[HSE06+SOC] Sr2CaPN (space group P4/mmm), hole-type charge carriers: (S²σ/τ)_max at T = 300 K = 5.4 ×10¹⁰ W/(m K² s), (S²σ/τ)_max at T = 600 K = 18 ×10¹⁰ W/(m K² s), (S²σ/τ)_max at T = 900 K = 35 ×10¹⁰ W/(m K² s)
[r2SCAN+SOC] TeSe (space group P1), electron transport (remark: The undoped crystal's own electrons and holes change the coefficient by 10 μV/K or more up to 10¹⁸ per cm³ at 600 K and up to 10¹⁹ at 900 K, and the second set's often at heavier doping and lower temperature too. Those values hang on the gap, and on giving electrons and holes the same relaxation time. r2SCAN usually makes a gap too narrow. HSE06 gives these bands a gap of 0.86 eV): (S²σ/τ)_max at T = 300 K = 13 ×10¹⁰ W/(m K² s), (S²σ/τ)_max at T = 600 K = 40 ×10¹⁰ W/(m K² s), (S²σ/τ)_max at T = 900 K = 67 ×10¹⁰ W/(m K² s)
[HSE06+SOC] β-K2Te2 (space group P63/mmc), holes: (S²σ/τ)_max at T = 600 K = 8.1 ×10¹⁰ W/(m K² s), (S²σ/τ)_max at T = 900 K = 13 ×10¹⁰ W/(m K² s)
[HSE06+SOC] HfTe5 (space group Cmcm), hole-type charge carriers: (S²σ/τ)_max at T = 300 K = 10 ×10¹⁰ W/(m K² s)
[HSE06+SOC] sulvanite-type Cu3VTe4 (space group P-43m), electrons: maximum S²σ/τ at 300 K for abs(S) ≥ 100 μV/K = 16 ×10¹⁰ W/(m K² s)
[HSE06+SOC] Sn3As2Te2S4 (space group R-3m), electron transport: (S²σ/τ)_max at T = 300 K = 9.4 ×10¹⁰ W/(m K² s), (S²σ/τ)_max at T = 600 K = 31 ×10¹⁰ W/(m K² s), (S²σ/τ)_max at T = 900 K = 53 ×10¹⁰ W/(m K² s)
[HSE06+SOC] Zn4P6N12Te (space group I-43m), hole-type charge carriers: (S²σ/τ)_max at T = 300 K = 15 ×10¹⁰ W/(m K² s), (S²σ/τ)_max at T = 600 K = 16 ×10¹⁰ W/(m K² s), (S²σ/τ)_max at T = 900 K = 14 ×10¹⁰ W/(m K² s)
[r2SCAN+SOC] Mg2Te3O8 (space group C2/c), hole-type charge carriers: (S²σ/τ)_max at T = 600 K = 23 ×10¹⁰ W/(m K² s), (S²σ/τ)_max at T = 900 K = 26 ×10¹⁰ W/(m K² s)
[HSE06+SOC] La2HfO5 (space group Pnma), hole-type charge carriers: (S²σ/τ)_max at T = 300 K = 12 ×10¹⁰ W/(m K² s), (S²σ/τ)_max at T = 600 K = 13 ×10¹⁰ W/(m K² s), (S²σ/τ)_max at T = 900 K = 13 ×10¹⁰ W/(m K² s)
[r2SCAN+SOC] KClO4 (space group Pnma), hole-type charge carriers (remark: The holes are so heavy that they may hop rather than move in bands, which the calculation assumes): (S²σ/τ)_max at T = 300 K = 9.7 ×10¹⁰ W/(m K² s), (S²σ/τ)_max at T = 600 K = 9.9 ×10¹⁰ W/(m K² s), (S²σ/τ)_max at T = 900 K = 9.1 ×10¹⁰ W/(m K² s)
[HSE06+SOC] C4H14F5N2Sc (space group Ibam), hole-type charge carriers (remark: The holes are so heavy that they may hop rather than move in bands, which the calculation assumes): (S²σ/τ)_max at T = 300 K = 9.3 ×10¹⁰ W/(m K² s), (S²σ/τ)_max at T = 600 K = 12 ×10¹⁰ W/(m K² s), (S²σ/τ)_max at T = 900 K = 12 ×10¹⁰ W/(m K² s)
[r2SCAN+SOC] Ag2Te4O11 (space group P-1), electron transport: (S²σ/τ)_max at T = 300 K = 8.7 ×10¹⁰ W/(m K² s), (S²σ/τ)_max at T = 600 K = 15 ×10¹⁰ W/(m K² s), (S²σ/τ)_max at T = 900 K = 16 ×10¹⁰ W/(m K² s)
[r2SCAN+SOC] Ba2ZrTaS6 (space group P21/c), electrons (remark: The undoped crystal's own electrons and holes change the coefficient by 10 μV/K or more up to 10²¹ per cm³ at 300 K, up to 10²¹ at 600 K and up to 10²¹ at 900 K, and the second set's often at heavier doping and lower temperature too. Those values hang on the overlap, and on giving electrons and holes the same relaxation time. r2SCAN can close a real gap. HSE06 gives these bands no gap): (S²σ/τ)_max at T = 600 K = 7.0 ×10¹⁰ W/(m K² s)
[HSE06+SOC] CdBe4Te5 (space group I-4m2), electron transport: maximum S²σ/τ at 300 K for abs(S) ≥ 100 μV/K = 9.4 ×10¹⁰ W/(m K² s)
[HSE06+SOC] BaCaAlF7 (space group P2/c), electrons: (S²σ/τ)_max at T = 300 K = 3.0 ×10¹⁰ W/(m K² s), (S²σ/τ)_max at T = 600 K = 8.1 ×10¹⁰ W/(m K² s), (S²σ/τ)_max at T = 900 K = 14 ×10¹⁰ W/(m K² s)
[HSE06+SOC] Sr2ZnGe2O7 melilite, hole-type charge carriers (remark: The holes are so heavy that they may hop rather than move in bands, which the calculation assumes): (S²σ/τ)_max at T = 300 K = 13 ×10¹⁰ W/(m K² s), (S²σ/τ)_max at T = 600 K = 16 ×10¹⁰ W/(m K² s), (S²σ/τ)_max at T = 900 K = 16 ×10¹⁰ W/(m K² s)
[r2SCAN+SOC] SrMgO2 (space group Pnma), electron transport: maximum S²σ/τ at 900 K for abs(S) ≥ 100 μV/K = 13 ×10¹⁰ W/(m K² s)
[HSE06+SOC] X2 phase Y2SiO5, hole-type charge carriers: (S²σ/τ)_max at T = 900 K = 16 ×10¹⁰ W/(m K² s)
[r2SCAN+SOC] Ge2As2Te5 (space group P-3m1), hole-type charge carriers (remark: The undoped crystal's own electrons and holes change the coefficient by 10 μV/K or more up to 10¹⁸ per cm³ at 300 K, up to 10¹⁹ at 600 K and up to 10²⁰ at 900 K, and the second set's often at heavier doping and lower temperature too. Those values, of which some even have their sign reversed, hang on the gap, and on giving electrons and holes the same relaxation time. r2SCAN usually makes a gap too narrow. HSE06 gives these bands a gap of 0.37 eV): maximum S²σ/τ at 300 K for abs(S) ≥ 100 μV/K = 34 ×10¹⁰ W/(m K² s)
[r2SCAN+SOC] SrGeO3 (space group P-1), hole-type charge carriers (remark: The holes are so heavy that they may hop rather than move in bands, which the calculation assumes): (S²σ/τ)_max at T = 600 K = 6.0 ×10¹⁰ W/(m K² s), (S²σ/τ)_max at T = 900 K = 5.7 ×10¹⁰ W/(m K² s)
[r2SCAN+SOC] Ca2YNbO6 (space group P2_1/c), hole-type charge carriers: (S²σ/τ)_max at T = 600 K = 25 ×10¹⁰ W/(m K² s), (S²σ/τ)_max at T = 900 K = 26 ×10¹⁰ W/(m K² s)